Calculated properties

## 180° wall with an (100) wall plane in the polar o-phase (Pca2_1) of HfO$_{2}$, with the tetragonal pattern reversed and the polar layers in register, strained across the polar axis by 0% along a and +1.5% along b
HSE06 on r²SCAN+rVV10 geometries results
remark: not checked against measurements
domain wall energy: 343.7 mJ/m²
barrier for the whole wall to move one step with oxygen crossing the cation plane: 28.8 mJ/m²

## 180° wall with an (010) wall plane in the polar o-phase (Pca2_1) of ZrO$_{2}$, with the tetragonal pattern kept and the polar layers in register, strained across the polar axis by +3% along a and 0% along b
DFT-PBEsol results
remark: not checked against measurements
domain wall energy: 265.5 mJ/m²
barrier to translate the whole wall by one step with each O remaining in its original cation tetrahedron: 35.9 mJ/m²
polarization change across the domain wall, O staying in its cation tetrahedron: 95.3 μC cm⁻²